Simulation summary

Formula & Case & Method & Remark & Result \\
\hline
C2H6_ad → 2 CH3_ad on Rh(111) & - & rev-vdW-DF2 & this method missed its lab check & forward activation barrier from the adsorbed reactant 1.96 eV; transition-state energy relative to the gas-phase reactant 1.67 eV \\
the reaction Ir(cyclo[CCHCHCHCH])(cod)* → Ir(cod)* + cyclo[CCHCHCHCH]* on Ir(111) & cod: 1,5-cyclooctadiene & r²SCAN+rVV10//rev-vdW-DF2 & the same calculation in rev-vdW-DF2 missed its lab check; the saddle has no imaginary mode on a rigid slab & forward activation barrier from the adsorbed reactant 0.68 eV \\
the reaction CHCHCHC* → CCHCHC* + H* on Si-terminated C54-TiSi2(111) & - & optB88-vdW//rev-vdW-DF2 & the same calculation in rev-vdW-DF2 missed its lab check; the surface itself rearranges & forward activation barrier from the adsorbed reactant 1.22 eV \\
loss of one I atom from adsorbed SiBrI to the surface, forming SiBr* and I*, on Si-terminated MoSi2(112) in the tetragonal phase & - & r²SCAN+rVV10//rev-vdW-DF2 & the same calculation in rev-vdW-DF2 missed its lab check & forward activation barrier from the adsorbed reactant 0.10 eV \\
decomposition of chemisorbed or physisorbed NH2CH2CH2N to surface-bound NHCH2CH2N and H on Al/Ni-terminated NiAl(110) & - & rev-vdW-DF2 & this method missed its lab check & forward activation barrier from the adsorbed reactant 1.07 eV \\
C2H5 transfer from adsorbed Al(CH3CH(CH3)O)(C2H5) to the Al-terminated Al3Ti(110) surface leaving adsorbed Al(CH3CH(CH3)O) & - & optB88-vdW//rev-vdW-DF2 & the same calculation in rev-vdW-DF2 missed its lab check; the top lies below the separated reactants or products & forward activation barrier from the adsorbed reactant 0.91 eV \\
reaction cyclo[C(CH3)CH2CH2CHCH]* → MeCpH* + H* on Pt(111) & MeCpH: 1-methylcyclopentadiene & rev-vdW-DF2 & this method missed its lab check & forward activation barrier from the adsorbed reactant 0.69 eV \\
the reaction SiClF2* → SiF2* + Cl* on Si-terminated Mo3Si(110) & - & RPBE//rev-vdW-DF2 & - & forward activation barrier from the adsorbed reactant 0.39 eV \\
elementary step CH3N(CH2)NH2* + * → CH3N(CH)NH2* + H* on Ru(0001) & - & optB88-vdW//rev-vdW-DF2 & the same calculation in rev-vdW-DF2 missed its lab check & forward activation barrier from the adsorbed reactant 0.57 eV \\
the reaction Ta((CH3)3CN)(N(CH3)2)3* → Ta((CH3)3CN)(N(CH3)2)2* + N(CH3)2* on N-terminated ε-TaN(10-11) & - & optB88-vdW//rev-vdW-DF2 & the same calculation in rev-vdW-DF2 missed its lab check & forward activation barrier from the adsorbed reactant 0.04 eV; transition-state energy relative to the gas-phase reactant -4.27 eV \\
the reaction Ti(N(CH3)2)2N* → Ti(N(CH3)2)N* + N(CH3)2* on N/Ti-terminated TiN(100) & - & RPBE//rev-vdW-DF2 & - & forward activation barrier from the adsorbed reactant 1.93 eV \\
reaction CH3CO* → CH3C* + O* on Ru/Si-terminated CsCl-type RuSi(110) & - & RPBE//rev-vdW-DF2 & - & forward activation barrier from the adsorbed reactant 1.51 eV \\
CNH2* → NH2* + C* on Co(0001) & - & optB88-vdW//rev-vdW-DF2 & the same calculation in rev-vdW-DF2 missed its lab check & forward activation barrier from the adsorbed reactant 1.62 eV \\
elementary step CH3NH* + * → CH2NH* + H* on Mo(321) & - & RPBE//rev-vdW-DF2 & - & forward activation barrier from the adsorbed reactant 0.60 eV \\
reaction Co(EtCp)2* → Co(cyclo[C(CHCH3)CHCHCHCH])(EtCp)* + H* on Si-terminated CoSi2(111) & - & r²SCAN+rVV10//rev-vdW-DF2 & the same calculation in rev-vdW-DF2 missed its lab check; the barrier may be too low, as DFT didn't follow the whole path & forward activation barrier from the adsorbed reactant 1.34 eV; transition-state energy relative to the gas-phase reactant -0.62 eV \\
reaction Pt(CH3)3(Cp)* → Pt(CH3)3* + (Cp)* on Si-terminated PtSi(011) (axes b < a < c) & - & optB88-vdW//rev-vdW-DF2 & the same calculation in rev-vdW-DF2 missed its lab check; the path may rise further; only an estimate, as no saddle converged & forward activation barrier from the adsorbed reactant 0.68 eV; transition-state energy relative to the gas-phase reactant -0.23 eV \\
decomposition of chemisorbed or physisorbed CH3CH2CH3 to surface-bound CH3CHCH3 and H on Ni/Si-terminated NiSi(111) & - & optB88-vdW//rev-vdW-DF2 & the same calculation in rev-vdW-DF2 missed its lab check & forward activation barrier from the adsorbed reactant 1.23 eV; transition-state energy relative to the gas-phase reactant 0.82 eV \\
*CO2 → *CO + *O on NiSi2(111) (Si-terminated) & - & r²SCAN+rVV10//rev-vdW-DF2 & the same calculation in rev-vdW-DF2 missed its lab check; the top lies below the separated reactants or products & forward activation barrier from the adsorbed reactant 0.74 eV; transition-state energy relative to the gas-phase reactant 0.38 eV \\
dissociation step *CHCCHCHCHC → *CCHCHCHC + *CH on the (111) facet of Cu & - & rev-vdW-DF2 & this method missed its lab check & forward activation barrier from the adsorbed reactant 1.79 eV \\
Mo(NH)F6(ad) → Mo(NH)F5(ad) + F(ad) on β-Mo2N(001) (Mo/N-terminated) & - & rev-vdW-DF2 & this method missed its lab check & forward activation barrier from the adsorbed reactant 0.13 eV \\
CH3CHCH3* ⟶ CH3CCH3* + H* at the Al-terminated (110) facet of γ-phase TiAl & - & r²SCAN+rVV10//rev-vdW-DF2 & the same calculation in rev-vdW-DF2 missed its lab check; the slab's lower magnetic state isn't used & forward activation barrier from the adsorbed reactant 1.18 eV \\
scission of CH3O* into CH3* and O* on the (011) face of IrSi terminated by Si (axes b < a < c) & - & optB88-vdW//rev-vdW-DF2 & the same calculation in rev-vdW-DF2 missed its lab check & forward activation barrier from the adsorbed reactant 2.29 eV \\
CCC(a) → C2(a) + C(a), IrAl(110), Al/Ir termination & - & rev-vdW-DF2 & this method missed its lab check & forward activation barrier from the adsorbed reactant 1.28 eV \\
dissociation step *CHCHC(CHC)CHC → *CCHCCHC + *C2H2 on the (111) facet of Ni & - & rev-vdW-DF2 & this method missed its lab check & forward activation barrier from the adsorbed reactant 0.89 eV \\
decomposition of chemisorbed or physisorbed CH3NCH2 to surface-bound CH2NCH2 and H on Hf/N-terminated HfN(100) & - & rev-vdW-DF2 & this method missed its lab check; the program warned about an electronic state & forward activation barrier from the adsorbed reactant 0.55 eV; transition-state energy relative to the gas-phase reactant -1.42 eV \\
the reaction W(CO)6* → W(CO)5* + CO* on Si-terminated tetragonal WSi2(112) & - & RPBE//rev-vdW-DF2 & the barrier may be far too high, as the path may not begin at the reactant's lowest pose; the reactant is unbound in this method, so this means little & forward activation barrier from the adsorbed reactant 0.50 eV \\
CH* -> C* + H* on Si-terminated TaSi2(10-12) & - & rev-vdW-DF2 & this method missed its lab check; the surface itself rearranges & forward activation barrier from the adsorbed reactant 1.45 eV \\
formation of Al(CH3CH(CH2)CH3)* and Cl* from Al(CH3CH(CH2)CH3)Cl* on the Al-terminated (100) facet of RuAl & - & RPBE//rev-vdW-DF2 & - & forward activation barrier from the adsorbed reactant 0.45 eV \\
*SiCl3F → *SiCl2F + *Cl on Mo5Si3(110) (Si-terminated) & - & optB88-vdW//rev-vdW-DF2 & the same calculation in rev-vdW-DF2 missed its lab check & forward activation barrier from the adsorbed reactant 0.63 eV; transition-state energy relative to the gas-phase reactant 0.14 eV \\
elementary step CHC* + * → C2* + H* on W(110) & - & rev-vdW-DF2 & this method missed its lab check & forward activation barrier from the adsorbed reactant 1.00 eV \\
splitting of CH3N(CH)CH* into CH3NCH* + CH* on the mixed aluminum/rhodium-terminated RhAl(110) surface & - & r²SCAN+rVV10//rev-vdW-DF2 & the same calculation in rev-vdW-DF2 missed its lab check & forward activation barrier from the adsorbed reactant 0.98 eV \\
H-loss step CH3CH* → CH3C* + H* on the ScSi(010) slab (Sc/Si-terminated, bulk cell edges c < a < b) & - & optB88-vdW//rev-vdW-DF2 & the same calculation in rev-vdW-DF2 missed its lab check & forward activation barrier from the adsorbed reactant 0.83 eV \\